{"compound": "a-SiO2 (4.1 OH/nm²)", "system": "Si atom (in a molecule with no bond to the surface; bonded to O and 3 C) of intact adsorbed SiMe3(OMe), coverage 0.69 × 10¹⁴ cm⁻²", "method": "r2SCAN ΔSCF on r2SCAN+rVV10 geometries", "remark": "its lab check passed, but had no case like this; one small patch, and a learned potential made the glass; the surface is metastable, as it has a lower form", "Si 2p3/2 core-level binding energy (CLBE, from the surface's pre-adsorption vacuum level, aligned to one measured peak) [eV]": 106.12, "Si 2p3/2 binding energy shift relative to the substrate peak [eV]": -2.74, "ΔBE_initial(Si 2p3/2) vs. substrate peak [eV]": -2.50, "final-state term of ΔEB(Si 2p3/2) relative to the substrate peak [eV]": -0.24}
{"compound": "NiSi(010) (clean surface, Pnma indexing, b = shortest axis)", "system": "surface Si atom (bonded to 4 Ni and Si, and to O of the adsorbate; 0.2 Å above the adsorbate-free surface's top heavy atom) beside intact adsorbed OH, coverage 0.89 × 10¹⁴ cm⁻²", "method": "r2SCAN ΔSCF on r2SCAN+rVV10 geometries", "remark": "its lab check passed, but had no case like this; the thin slab distorts; the surface is metastable, as it has a lower form", "Si 2p3/2 core-level binding energy relative to EF (calibrated against one experimental peak) [eV]": 99.81, "Si 2p3/2 binding energy shift relative to the substrate peak [eV]": 0.25, "ΔBE_initial(Si 2p3/2) vs. substrate peak [eV]": -0.02, "final-state term of ΔEB(Si 2p3/2) relative to the substrate peak [eV]": 0.27}
{"compound": "Si0.5Ge0.5(100)-2×1 with 1 ML of H (one on every dimer atom)", "system": "surface Si atom (bonded to H, Si and Ge, and to O of the adsorbate; level with the adsorbate-free surface's top heavy atom) beside reacted Hf(OMe)4 (inserted into a surface Ge-Si bond), coverage 0.82 × 10¹⁴ cm⁻²", "method": "r2SCAN ΔSCF on r2SCAN+rVV10 geometries", "remark": "its lab check passed, but had no case like this; one random arrangement of the alloy; other products may be lower", "Si 2p3/2 core-level binding energy (CLBE, from the surface's pre-adsorption vacuum level, aligned to one measured peak) [eV]": 105.27, "Si 2p3/2 binding energy shift relative to the substrate peak [eV]": 1.32, "ΔBE_initial(Si 2p3/2) vs. substrate peak [eV]": 0.77, "final-state term of ΔEB(Si 2p3/2) relative to the substrate peak [eV]": 0.55}
{"compound": "bare Si(100), with buckled dimers (p(2×2))", "system": "Si atom (in F3Si; bonded to 3 F, and to Si of the surface) of reacted SiF4 (split into F3Si (on Si) and F (on Si)), coverage 0.85 per nm²", "method": "HSE06 ΔSCF on r2SCAN+rVV10 geometries", "remark": "its lab check passed, but had no case like this; other products may be lower", "Si 2p3/2 core-level binding energy (CLBE, from the surface's pre-adsorption vacuum level, aligned to one measured peak) [eV]": 108.00, "Si 2p3/2 binding energy shift relative to the substrate peak [eV]": 3.71}
{"compound": "a-Al2O3 (7.2 F/nm²)", "system": "Si atom (bonded to 4 F, and to O of the surface) of intact adsorbed SiF4, coverage 0.90 × 10¹⁴ cm⁻²", "method": "HSE06 ΔSCF on r2SCAN+rVV10 geometries", "remark": "its lab check passed, but had no case like this; one small patch, and a learned potential made the glass; the surface is metastable, as it has a lower form; at best metastable, as a reacted form is lower; a bond of the surface opens", "Si 2p3/2 core-level binding energy (CLBE, from the surface's pre-adsorption vacuum level, aligned to one measured peak) [eV]": 111.24}
{"compound": "(0001) surface of β-Si3N4 with NH2 and NH coverages of 6.0 and 6.0 nm⁻²", "system": "Si atom (in C2H9N2Si; bonded to H and 2 N, and to N of the surface) of the adsorbed product of the step N-SiH(NMe2)2* + NH3 → N-SiH(NH2)(NMe2)* + HNMe2 (earlier: SiH(NMe2)3 binds at N-H and loses NMe2 as HNMe2), coverage 0.67 × 10¹⁴ cm⁻²", "method": "PBEsol ΔSCF on r2SCAN+rVV10 geometries", "remark": "its lab check passed, but had no case like this; the product may have lower forms", "Si 2p3/2 core-level binding energy (CLBE, from the surface's pre-adsorption vacuum level, aligned to one measured peak) [eV]": 104.99, "Si 2p3/2 binding energy shift relative to the substrate peak [eV]": 0.44}
{"compound": "clean C54-TiSi2(001)", "system": "surface Si atom (bonded to 4 Ti, and to Ge of the adsorbate; 0.1 Å above the adsorbate-free surface's top heavy atom) beside reacted GeH4 (split into GeH3 (on Si and Ti) and H (on Si and Ti)), coverage 0.64 × 10¹⁴ cm⁻²", "method": "r2SCAN ΔSCF on r2SCAN+rVV10 geometries", "remark": "its lab check passed, but had no case like this; the thin slab distorts; the surface is metastable, as it has a lower form; other products may be lower", "Si 2p3/2 core-level binding energy relative to EF (calibrated against one experimental peak) [eV]": 99.31, "Si 2p3/2 binding energy shift relative to the substrate peak [eV]": 0.34, "ΔBE_initial(Si 2p3/2) vs. substrate peak [eV]": 0.44, "final-state term of ΔEB(Si 2p3/2) relative to the substrate peak [eV]": -0.10}
{"compound": "(111)-oriented CoSi2 with a bare surface ending in the atomic planes Si, Co, Si", "system": "surface Si atom (bonded to 3 Co and 2 Si, and to N of the adsorbate; level with the adsorbate-free surface's top heavy atom; one of 2 alike) beside intact adsorbed NO, coverage 0.91 × 10¹⁴ cm⁻²", "method": "r2SCAN ΔSCF on r2SCAN+rVV10 geometries", "remark": "its lab check passed, but had no case like this", "Si 2p3/2 core-level binding energy relative to EF (calibrated against one experimental peak) [eV]": 99.47, "Si 2p3/2 binding energy shift relative to the substrate peak [eV]": 0.08, "ΔBE_initial(Si 2p3/2) vs. substrate peak [eV]": 0.18, "final-state term of ΔEB(Si 2p3/2) relative to the substrate peak [eV]": -0.10}